Zn₂SnPbSb₄ (I4̄, #82) / PET-OMat-S (machine-learned potential) (remark: without LO-TO splitting) / top optical phonon: 186 cm⁻¹
Mg₇S₂Se₃Te₂ (R3m, #160), under biaxial strain of +2% in the (0001) plane, other dimensions fixed / PBEsol (remark: without LO-TO splitting) / top optical phonon: 367 cm⁻¹
Li₂AlRhO₄ (P2/m, #10) / r2SCAN (remark: without LO-TO splitting) / top optical phonon: 636 cm⁻¹
double perovskite NaLa₂TaO₆ / HSE06 (remark: without LO-TO splitting) / top optical phonon: 750 cm⁻¹